DFT results

CoCuIn2 (P6/mmm), neutral antisite Cu on the In sublattice (next to 6 Co), 36-atom supercell, elemental reference states
functional: LDA
remark: doubtful: it includes the strain energy of another functional's geometry
E_form: 1.94 eV

Ga2MnWO8 (Cmmm), neutral H at an interstitial site, 24-atom supercell, elemental reference states
functional: LDA
remark: doubtful: it includes the strain energy of another functional's geometry
E_form: -0.85 eV

Hf2PtSe4Te2, neutral vacant Te site (next to 3 Hf) in a sheet, 27-atom supercell, elemental reference states
functional: LDA
remark: doubtful: it includes the strain energy of another functional's geometry
E_form: 1.93 eV

HfNbTi2O8 (C222), neutral O vacancy (next to 1 Hf and 2 Ti), 36-atom cell, from the pure elements
functional: PBEsol
remark: doubtful
E_form: 5.77 eV

Al4HfZr2C6 (R3m), neutral vacant C site (site 1 of 6), 52-atom supercell, elemental reference states
functional: r2SCAN+SOC
remark: doubtful: it includes the strain energy of another functional's geometry
E_form: 0.56 eV

AsP5, neutral vacant P site (site 4 of 5) in a sheet, As-rich limit, 30-atom supercell
functional: PBEsol
E_form: 1.76 eV

MgYSc2Cu4 (R-3m), neutral B at an interstitial site, 32-atom supercell, elemental reference states
functional: r2SCAN
remark: doubtful
E_form: 0.47 eV

ordered Ta0.25Nb0.75As0.125P0.875 (Pm), neutral vacant P site (site 2 of 7), 32-atom supercell, elemental reference states
functional: HSE06
remark: doubtful: it includes the strain energy of another functional's geometry
E_form: 4.59 eV

YZnGa5 (P4/mmm), neutral Y interstitial, 28-atom cell, from the pure elements
functional: HSE06
remark: doubtful: it includes the strain energy of another functional's geometry
E_form: -2.70 eV

ordered Cs0.5K1.5AuSb (Pm), neutral antisite Au on the Cs sublattice, 32-atom supercell, elemental reference states
functional: PBEsol
E_form: 1.00 eV

Sr2Au4AlSn3 (P-4m2), neutral vacant Au site (site 2 of 3), 30-atom supercell, elemental reference states
functional: HSE06
remark: doubtful: it includes the strain energy of another functional's geometry
E_form: 1.06 eV

Ga3BAs4 (P3m1), neutral vacant As site (site 3 of 4), 32-atom supercell, elemental reference states
functional: PBEsol
E_form: 2.61 eV

ScRhCu2 (P4/mmm), neutral vacant Rh site, 32-atom supercell, elemental reference states
functional: PET-OMAD-S (machine-learned potential)
E_form: 2.08 eV

MgAu6Ag (P-6m2), neutral vacant Au site (site 2 of 2), 24-atom supercell, elemental reference states
functional: HSE06
remark: doubtful: it includes the strain energy of another functional's geometry
E_form: 0.67 eV

SnSi5Ge6 (P2), neutral vacant Si site (site 1 of 3), 24-atom supercell, elemental reference states
functional: PBEsol
E_form: 2.07 eV

CaMgAl4 (F-43m), neutral Mg-on-Al antisite, 48-atom cell, from the pure elements
functional: HSE06
remark: doubtful: it includes the strain energy of another functional's geometry
E_form: 0.21 eV